compound; system; functional; remark; result
bare tetragonal SrTiO3(001), SrO-ended; ordered monolayer of the thiol C12H26S (R-SH → RS* + H*, R = dodecyl, H* on a surface anion), 3.3 molecules per nm², 1 per cell; optB88-vdW on rev-vdW-DF2 geometries; not checked against measurements; reaction energy per molecule (from the uncoated surface and the gas, negative if favourable) -2.67 eV
Ir(111) (clean surface); ordered monolayer of the phosphonic acid C10H6F17O3P (R-PO(OH)2 → RPO3H* + ½ H2, R = 1H,1H,2H,2H-perfluorodecyl), 3.14 molecules per nm², 2 per cell; BEEF-vdW on rev-vdW-DF2 geometries; "not checked against measurements; a thicker slab probably binds a little more strongly"; reaction energy per molecule (from the uncoated surface and the gas, negative if favourable) -1.48 eV
Rh(111) (clean surface); ordered monolayer of the sulfonic acid C4H10O3S (R-SO3H → RSO3* + ½ H2, R = butyl), 4.02 molecules per nm², 1 per cell; r2SCAN+rVV10 on rev-vdW-DF2 geometries; not checked against measurements; "reaction energy per molecule (from the uncoated surface and the gas, negative if favourable) -1.74 eV; work function of the uncoated surface 5.24 eV"
Pt(111) (clean surface); ordered monolayer of the carboxylic acid C13H10O2 (R-COOH → RCOO* + ½ H2, R = biphenyl-4-yl), 3.75 molecules per nm², 1 per cell; r2SCAN+rVV10 on rev-vdW-DF2 geometries; not checked against measurements; "reaction energy per molecule (from the uncoated surface and the gas, negative if favourable) -0.96 eV; work function of the uncoated surface 5.85 eV"
bare hexagonal La2O3(0001); ordered monolayer of the amine C8H19N (R-NH2 → RNH2*, R = octyl), 4.99 molecules per nm², 2 per cell; optB88-vdW on rev-vdW-DF2 geometries; not checked against measurements; reaction energy per molecule (from the uncoated surface and the gas, negative if favourable) -1.35 eV
pristine (101) face of TiO₂ in the anatase structure; ordered monolayer of C6H6O (R-OH → RO* + H*, R = phenyl, H* on a surface anion), 2.58 molecules per nm², 1 per cell; optB88-vdW on rev-vdW-DF2 geometries; not checked against measurements; reaction energy per molecule (from the uncoated surface and the gas, negative if favourable) -1.45 eV
Ti(0001) (clean surface); ordered monolayer of the carboxylic acid C5H10O2 (R-COOH → RCOO* + ½ H2, R = butyl), 4.49 molecules per nm², 1 per cell; optB88-vdW on rev-vdW-DF2 geometries; "not checked against measurements; r2SCAN+rVV10's magnetism here may be an artefact; a carboxylate has bent over, and binds through its carbon too; without spin, though the layer may be magnetic"; reaction energy per molecule (from the uncoated surface and the gas, negative if favourable) -5.39 eV
clean rutile SnO₂ (110) surface; ordered monolayer of the thiol C6H6S (R-SH → RS* + H*, R = phenyl, H* on a surface anion), 2.33 molecules per nm², 1 per cell; optB88-vdW on rev-vdW-DF2 geometries; "not checked against measurements; sensitive to the slab's thickness"; reaction energy per molecule (from the uncoated surface and the gas, negative if favourable) -2.47 eV
Nb(110) (clean surface); ordered monolayer of the amine C4H11N (R-NH2 → RNH2*, R = butyl), 4.34 molecules per nm², 1 per cell; BEEF-vdW on rev-vdW-DF2 geometries; not checked against measurements; "reaction energy per molecule (from the uncoated surface and the gas, negative if favourable) -0.94 eV; work function of the uncoated surface 4.68 eV"
Au(111) (clean surface); ordered monolayer of the carboxylic acid C13H10O2 (R-COOH → RCOO* + ½ H2, R = biphenyl-4-yl), 4.58 molecules per nm², 2 per cell; r2SCAN+rVV10 on rev-vdW-DF2 geometries; "not checked against measurements; without the herringbone reconstruction"; "reaction energy per molecule (from the uncoated surface and the gas, negative if favourable) -0.55 eV; work function of the uncoated surface 5.28 eV"
Cu(100) (clean surface); ordered monolayer of the phosphonic acid C11H26NO3P (R-PO(OH)2 → RPO3H* + ½ H2, R = 11-aminoundecyl), 5.26 molecules per nm², 2 per cell; BEEF-vdW on rev-vdW-DF2 geometries; "not checked against measurements; a proton has passed between the heads, so the equation gives their average form"; reaction energy per molecule (from the uncoated surface and the gas, negative if favourable) -1.91 eV
hydroxylated wurtzite ZnO(0001), with 5.6 bridging OH per nm²; ordered monolayer of the aminosilane C10H17NSi (O-H* + R-SiMe2(NMe2) → O-SiMe2R* + HNMe2, R = phenyl), 2.77 molecules per nm², 2 per cell; rev-vdW-DF2; "not checked against measurements; the polar slab has an unscreened field; includes a rearrangement of the surface"; "reaction energy per molecule (from the uncoated surface and the gas, negative if favourable) -1.01 eV; reaction energy per area (from the uncoated surface and the gas, negative if favourable) -2.8 eV/nm²"
Ru(0001) (clean surface); ordered monolayer of the phosphonic acid C12H27O3P (R-PO(OH)2 → RPO3H* + ½ H2, R = dodecyl), 3.17 molecules per nm², 1 per cell; rev-vdW-DF2; not checked against measurements; "reaction energy per molecule (from the uncoated surface and the gas, negative if favourable) -2.89 eV; reaction energy per area (from the uncoated surface and the gas, negative if favourable) -9.2 eV/nm²; work function of the uncoated surface 5.34 eV"
bare m-HfO₂(001) surface; ordered monolayer of the phosphonic acid C6H2F5O3P (R-PO(OH)2 → RPO3H* + H*, R = pentafluorophenyl, H* on a surface anion), 3.79 molecules per nm², 2 per cell; BEEF-vdW on rev-vdW-DF2 geometries; "not checked against measurements; the surface may rebuild to a lower form; protons moved, so the layer isn't quite the equation's product; includes a rearrangement of the surface"; reaction energy per molecule (from the uncoated surface and the gas, negative if favourable) -2.54 eV
Pd(111) (clean surface); ordered monolayer of the carboxylic acid C7H6O2 (R-COOH → RCOO* + ½ H2, R = phenyl), 4.36 molecules per nm², 2 per cell; rev-vdW-DF2; "not checked against measurements; r2SCAN+rVV10's magnetism here may be an artefact"; "reaction energy per molecule (from the uncoated surface and the gas, negative if favourable) -0.61 eV; reaction energy per area (from the uncoated surface and the gas, negative if favourable) -2.7 eV/nm²; work function of the uncoated surface 5.57 eV"
4H-SiC(0001) slab whose top Si atoms each carry one OH; ordered monolayer of the silanetriol C11H26O4Si (O-H* + R-Si(OH)3 → O-Si(OH)2R* + H2O, R = 11-hydroxyundecyl), 4.88 molecules per nm², 2 per cell; r2SCAN+rVV10 on rev-vdW-DF2 geometries; "not checked against measurements; on the hexagonally stacked one of this polytype's two terraces; the silanes aren't cross-linked"; reaction energy per molecule (from the uncoated surface and the gas, negative if favourable) -0.77 eV
α-quartz SiO2(10-10) with 7.6 vicinal silanols per nm²; ordered monolayer of the silanetriol C8H20O3Si (O-H* + R-Si(OH)3 → O-Si(OH)2R* + H2O, R = octyl), 3.82 molecules per nm², 1 per cell; BEEF-vdW on rev-vdW-DF2 geometries; "not checked against measurements; the silanes aren't cross-linked"; reaction energy per molecule (from the uncoated surface and the gas, negative if favourable) -0.85 eV
bare Ta(110); ordered monolayer of the alcohol C18H38O (R-OH → RO* + ½ H2, R = octadecyl), 4.35 molecules per nm², 1 per cell; optB88-vdW on rev-vdW-DF2 geometries; not checked against measurements; reaction energy per molecule (from the uncoated surface and the gas, negative if favourable) -4.22 eV
Co(0001) (clean surface); ordered monolayer of the carboxylic acid C13H23F3O2 (R-COOH → RCOO* + ½ H2, R = 12,12,12-trifluorododecyl), 4.76 molecules per nm², 1 per cell; r2SCAN+rVV10 on rev-vdW-DF2 geometries; not checked against measurements; "reaction energy per molecule (from the uncoated surface and the gas, negative if favourable) -2.05 eV; work function of the uncoated surface 5.12 eV"
hydrogen-terminated silicon (110) surface with a single hydrogen atom on every outermost silicon atom; ordered monolayer of the alkene C14H28 (Si-H* + R-CH=CH2 → Si-CH2CH2R*, R = dodecyl), 4.79 molecules per nm², 2 per cell; BEEF-vdW on rev-vdW-DF2 geometries; not checked against measurements; reaction energy per molecule (from the uncoated surface and the gas, negative if favourable) -1.78 eV
Ni(111) (clean surface); ordered monolayer of the carboxylic acid C11H5F17O2 (R-COOH → RCOO* + ½ H2, R = 1H,1H,2H,2H-perfluorodecyl), 2.4 molecules per nm², 1 per cell; rev-vdW-DF2; not checked against measurements; "reaction energy per molecule (from the uncoated surface and the gas, negative if favourable) -1.45 eV; reaction energy per area (from the uncoated surface and the gas, negative if favourable) -3.5 eV/nm²; work function of the uncoated surface 5.36 eV"
adsorbate-free RuAl(110); ordered monolayer of the phosphonic acid C10H6F17O3P (R-PO(OH)2 → RPO3H* + ½ H2, R = 1H,1H,2H,2H-perfluorodecyl), 2.66 molecules per nm², 1 per cell; BEEF-vdW on rev-vdW-DF2 geometries; "not checked against measurements; r2SCAN+rVV10's magnetism here may be an artefact"; "reaction energy per molecule (from the uncoated surface and the gas, negative if favourable) -2.26 eV; work function of the uncoated surface 4.91 eV"
Ag(111) (clean surface); ordered monolayer of the sulfonic acid C6H6O3S (R-SO3H → RSO3* + ½ H2, R = phenyl), 3.97 molecules per nm², 2 per cell; r2SCAN+rVV10 on rev-vdW-DF2 geometries; not checked against measurements; "reaction energy per molecule (from the uncoated surface and the gas, negative if favourable) -1.44 eV; work function of the uncoated surface 4.55 eV"
clean rutile GeO₂ (110) surface; ordered monolayer of the phosphonic acid C18H39O3P (R-PO(OH)2 → RPO3H* + H*, R = octadecyl, H* on a surface anion), 4.2 molecules per nm², 3 per cell; BEEF-vdW on rev-vdW-DF2 geometries; "not checked against measurements; sensitive to the slab's thickness; not every molecule is bonded to the surface; protons moved, so the layer isn't quite the equation's product"; reaction energy per molecule (from the uncoated surface and the gas, negative if favourable) -2.92 eV
bare θ-TaN(0001), ending in Ta; ordered monolayer of the carboxylic acid C19H38O2 (R-COOH → RCOO* + ½ H2, R = octadecyl), 4.48 molecules per nm², 1 per cell; r2SCAN+rVV10 on rev-vdW-DF2 geometries; "not checked against measurements; the uncoated surface has a lower, rebuilt form; a carboxylate has bent over, and binds through its carbon too"; reaction energy per molecule (from the uncoated surface and the gas, negative if favourable) -4.85 eV
clean β-Ga₂O₃(010) slab; ordered monolayer of the carboxylic acid C7H6O2 (R-COOH → RCOO* + H*, R = phenyl, H* on a surface anion), 2.91 molecules per nm², 2 per cell; BEEF-vdW on rev-vdW-DF2 geometries; "not checked against measurements; the uncoated surface has a lower, rebuilt form"; reaction energy per molecule (from the uncoated surface and the gas, negative if favourable) -2.49 eV
adsorbate-free AlN(101̄0); ordered monolayer of the alcohol C4H10O (R-OH → RO* + H*, R = butyl, H* on a surface anion), 4.32 molecules per nm², 2 per cell; optB88-vdW on rev-vdW-DF2 geometries; not checked against measurements; reaction energy per molecule (from the uncoated surface and the gas, negative if favourable) -3.60 eV
α-Al₂O₃(0001) hydroxylated to 15.3 bridge-bonded OH per nm²; ordered monolayer of the aminosilane C16H34F3NSi (O-H* + R-SiMe2(NMe2) → O-SiMe2R* + HNMe2, R = 12,12,12-trifluorododecyl), 2.04 molecules per nm², 2 per cell; BEEF-vdW on rev-vdW-DF2 geometries; not checked against measurements; reaction energy per molecule (from the uncoated surface and the gas, negative if favourable) -0.85 eV
bare WC(0001), ending in W; ordered monolayer of the carboxylic acid C7H6O2 (R-COOH → RCOO* + ½ H2, R = phenyl), 3.42 molecules per nm², 1 per cell; rev-vdW-DF2; not checked against measurements; "reaction energy per molecule (from the uncoated surface and the gas, negative if favourable) -2.11 eV; reaction energy per area (from the uncoated surface and the gas, negative if favourable) -7.2 eV/nm²; work function of the uncoated surface 5.10 eV"
Al(111) (clean surface); ordered monolayer of the phosphonic acid C4H11O3P (R-PO(OH)2 → RPO3* + H2, R = butyl), 4.84 molecules per nm², 1 per cell; r2SCAN+rVV10 on rev-vdW-DF2 geometries; "not checked against measurements; a thicker slab binds a little more weakly; the molecules pull a cation off the surface, and may etch it"; reaction energy per molecule (from the uncoated surface and the gas, negative if favourable) -4.30 eV
adsorbate-free GaN(101̄0); ordered monolayer of the carboxylic acid C19H38O2 (R-COOH → RCOO* + H*, R = octadecyl, H* on a surface anion), 3.04 molecules per nm², 1 per cell; optB88-vdW on rev-vdW-DF2 geometries; not checked against measurements; reaction energy per molecule (from the uncoated surface and the gas, negative if favourable) -5.53 eV
adsorbate-free NiAl(110); ordered monolayer of the phosphonic acid C11H23O3P (R-PO(OH)2 → RPO3H* + ½ H2, R = undec-10-enyl), 4.33 molecules per nm², 1 per cell; optB88-vdW on rev-vdW-DF2 geometries; not checked against measurements; reaction energy per molecule (from the uncoated surface and the gas, negative if favourable) -3.69 eV